DFT results

compound; system; method; remark; result
polar o-phase (Pca21) HfO₂ (101) film with 8 layers of metal ions and vacuum on both sides; polar direction c, 36 Å² surface cell with 1 F⁻ attached to the positive face and 1 O exchanged for F on the negative face; HSE06 on r2SCAN+rVV10 geometries; "not checked against measurements; the k-mesh can miss a band edge"; "ionization energy at the positive polar face 7.66 eV; IP (P⁻ surface) 8.24 eV; EA (positive polar face) 2.31 eV; E_vac − E_CBM at the negative polar face 2.89 eV; calculated energy gap (counting any surface states) 5.3 eV"
polar o-phase (Pca21) Hf₀.₅Zr₀.₅O₂ (111) film with 5 layers of metal ions and vacuum on both sides; alternating hafnium and zirconium planes, polar direction c, 1 by 2 cell of area 91 Å² in which the positive face gains 3 F⁻ and the negative face has 3 O replaced by F; r2SCAN+rVV10; "not checked against measurements; the k-mesh can miss a band edge"; "ionization energy at the positive polar face 7.03 eV; IP (P⁻ surface) 6.43 eV; EA (positive polar face) 3.02 eV; E_vac − E_CBM at the negative polar face 2.42 eV; calculated energy gap (counting any surface states) 4.0 eV"
unsupported (110) nanosheet comprising 6 cationic layers of t-ZrO₂ (P42/nmc); each surface loses 1 O per 26 Å² cell and gains 2 Cl per O lost, hkl referred to a 3.6 × 3.6 × 5.2 Å cell; one-shot HSE06 on r2SCAN+rVV10 orbitals and geometries; "this method missed its lab check; it may have no barrier to the lower form; only metastable; the k-mesh can miss a band edge"; "bulk-referenced IP of the surface with the higher vacuum energy 9.74 eV; ionisation potential from the bulk valence band maximum at the lower-vacuum-level face 9.72 eV"